First-principles data

Crystal, Symmetry, Theory, Alloy formation enthalpy from the P1 parent compounds SiSSe and SnSSe [meV/atom]
Sn3SiS4Se4, #1, GGA-PBEsol, -16.97